DFT results

DFT (LDA) predicts that the (110) HfCu2In surface [Fm-3m] (thickness t = 6.7 Å) (remark: doubtful: it includes the strain energy of another functional's geometry) has a surface formation energy of 1.80 J m⁻². DFT-r2SCAN gives the (010) Pd5NiGeSi2 surface [Amm2] (thickness t = 5.6 Å) a surface formation energy of 1.51 J m⁻².